Simulation summary

gaseous SiMe3(OtBu) (name: (tert-butoxy)trimethylsilane) was studied in binary-encounter-Bethe (BEB) theory on G0W0 levels//ωB97X-D3(BJ) (remark: not checked against measurements), where its E(σ_max) for electron-impact ionization equals 73 eV.
The Nb_Hf-Fᵢ complex in baddeleyite-type hafnia (global-minimum configuration found for each charge state) was studied in hybrid DFT (HSE06) (remark: not checked against measurements), where its Ω_rel for q = -1 with EF at the valence-band maximum equals 1.3 Å^3 and its relaxation volume in charge state -1 with the Fermi level at the conduction band minimum equals 1.2 Å^3.
Within HSE06-D3(BJ)//r²SCAN+rVV10, the etch step I(g) → I (on its neighbour Si), with the surface's Si-Si (the named bond) parted, and Si-H formed (the first reaction of I• near the Si-Si dimer bond of (*Si)2(*SiH)SiI) on mono-H-terminated Si(100)-(2×1) (one H bonded to each dimer atom) (A = 1.18 nm² per surface cell) (remark: not checked against measurements; without the halogen atom's spin-orbit coupling) is found to have a ΔE from the separated reactants to the product of -0.95 eV.
Si2H6 adsorbed on Si-terminated TaSi2(10-12) precovered with 7.9 Br per nm² (1.53 nm² cell) was studied in optB88-vdW//rev-vdW-DF2 (remark: the same calculation in rev-vdW-DF2 missed its lab check on clean surfaces; the surface itself rearranges; it may split as it lands; the layer has a lower arrangement that the search missed; may include a further rebuilding of the surface), where its adsorption energy E_ads (negative = bound) equals -0.40 eV.
Within hybrid DFT (HSE06), the In_Ge-P_Ge complex in germanium (Ge) (experimental lattice constants, q = 0, C_3v point group) is found to have an average distance between the defect P and its 3 neighbouring Ge atoms in a supercell of 64 lattice sites sampled at a single k-point of 2.387 Å.
An O atom (bonded to 3 Ga at 1.81 to 1.91 Å) in amorphous Ga2O3 (defect-free, quenched sample 8) was studied in r²SCAN with semicore states (remark: such values missed their lab check; a learned potential made the glass), where its NQCC C_Q for ¹⁷O equals 6.09 MHz.
An O atom (bonded to 1 In, 1 Ga and 1 Zn; 3.29 Å from the defect) at an O vacancy (charge 0; the missing O was bonded to 1 In, 2 Ga and 1 Zn; nearest metals Ga at 1.5 Å, Zn at 1.8 Å, In at 2.3 Å, Ga at 2.8 Å and Zn at 3.1 Å) in amorphous 1:4:1 indium-gallium-zinc oxide was studied in LAK on r²SCAN geometries (remark: such values missed their lab check; a learned potential made the glass), where its NQCC C_Q for ¹⁷O equals 4.10 MHz.
substitutional Bi on the Mo site in freestanding 2H-MoSe₂ monolayer was studied in hybrid DFT (HSE06), where its maximum stable defect charge q_max equals 1 e and its lowest thermodynamically stable charge state equals -1 e.
Within RPBE//rev-vdW-DF2, the reaction Ir(CH2CHCH2)3* + O* → Ir(CH2CHCH2)2(CH2CHCH)* + OH* on Ir(111) precovered with 5.0 O per nm² (1.61 nm² cell) (remark: the barrier may be too high, as the path starts above the reactants' lowest state) is found to have an activation energy relative to the separately adsorbed reactants of 1.32 eV.
a Pca2_1 HfO₂(111) ferroelectric capacitor with Pd(111) electrodes under short-circuit boundary conditions (monodomain ferroelectric 6 cation layers thick, fcc Pd strained to be commensurate with it, sharp interfaces, zero of polarization at cubic fluorite) was studied in r²SCAN+rVV10 (remark: the same calculation in HSE06 missed its lab check), where its electron Schottky barrier height with polarization pointing away from the interface equals 2.65 eV, its n-type Schottky barrier with polarisation pointing towards the interface equals 2.48 eV, its EF − EV at the interface that the polarisation points away from equals 2.29 eV and its hole SBH at the interface on the head side of the polarization vector equals 2.46 eV.
Within DFT (PBEsol), S substituting for Co at the coincidence interface of B20 CoSi(001) with bcc Ta(110) (one solute atom per 1.15 nm², matched at 6:15 surface cells, rotated by 1°, Ta strained by 2.7% and -3.2%) (remark: the same calculation in r2SCAN missed its lab check; an idealized interface, with no sites tried inside the Ta; a lower, rearranged form isn't counted; the interface was relaxed in a higher electronic state; a lower, rearranged form on a fracture surface isn't counted; the conductor would break within itself first) is found to have a Rice-Wang strengthening energy per solute atom (positive = strengthening, negative = embrittling), solute remaining on the Ta surface of -3.07 eV.
the reaction Ru(Me-amd)2(CO)2(g) + 1/2 O2(g) → Ru(s) + 2 CH3NC(CH3)NCH2(g) + 2 CO(g) + H2O(g) (Me-amd: N,N'-dimethylacetamidinate) was studied in RPBE//rev-vdW-DF2 (remark: this method missed its lab check, putting depositions too far uphill), where its ΔE_rxn (electronic) equals 1.40 eV, its ΔG at 200 °C with each gas at 1 bar equals -1.43 eV, its ΔG at 300 °C with each gas at 1 bar equals -1.96 eV and its ΔG at 400 °C with each gas at 1 bar equals -2.49 eV.
Within HSE06 on r²SCAN geometries, an O atom (bonded to 2 In and 1 Zn; 3.84 Å from the defect) at an O vacancy holding one H (charge -1; as H on metal; the missing O was bonded to 2 In and 1 Zn; nearest metals In at 1.8 Å, In at 1.9 Å, Zn at 2.2 Å, Ga at 2.8 Å and Ga at 3.0 Å) in amorphous InGaZnO₄ (remark: such values missed their lab check; a learned potential made the glass; the structure isn't a minimum in HSE06; it may ionize in a larger cell; metals trap two of the electrons, and in HSE06 such forms are almost never as stable as charge +1) is found to have a NQCC C_Q for ¹⁷O of 5.06 MHz.
The etch step (*O)2Si(OH)2 + H2O(g) + H2O(g) → (*O)Si(OH)3 + *OH + H2O(g) (H2O breaking the Si-O back bond, with a second H2O as the proton's relay; once the site has reacted with 1 H2O) on amorphous SiO2 with 1.4 free OH per nm² (at the Si that starts bonded to O at 1.61, O at 1.62, O at 1.63 and O at 1.63 Å, whose 1.63 Å bond breaks, 1.45 nm² cell) was studied in HSE06-D3(BJ)//r²SCAN+rVV10 (remark: r2SCAN+rVV10 missed its lab check on barriers; a better way to the gas may need less; one patch of a glass that a learned potential made; one site of one small amorphous model; the barrier may be largely the molecule's release from another site; the surface is metastable, as it has a lower form), where its max(E_later − E_earlier) over all pairs of states on the reaction pathway, desorption included equals 1.13 eV.
Within PBE0-D3(BJ)//ωB97X-D3(BJ), gas-phase protolytic ligand exchange between ZrCl₄ and CH₃C(O)OH forming Zr(CH₃C(O)O)Cl₃ and HCl (remark: the same calculation in ωB97M-V missed its lab check on activation energies) is found to have an activation enthalpy at 298 K relative to the separated reactants on the singlet surface of -0.6 kJ mol⁻¹.
An H atom (of a hydroxyl; nearest O at 0.983 and 1.85 Å; its O has Zn at 1.98 Å (which has 4 O), Zn at 2.15 Å (5 O), In at 2.33 Å (6 O)) at interstitial H (charge +1; as a hydroxyl; nearest metals Zn at 2.4 Å, Zn at 2.4 Å, Zn at 2.5 Å, In at 2.8 Å and Ga at 2.8 Å) in amorphous 1:3:6 indium-gallium-zinc oxide was studied in DFT (r2SCAN) (remark: such values missed their lab check, which had only other elements; a learned potential made the glass; includes a lasting rearrangement of the glass), where its C_Q (e²qQ/h) of ²H equals 0.238 MHz and its asymmetry parameter of the nuclear quadrupole interaction equals 0.05.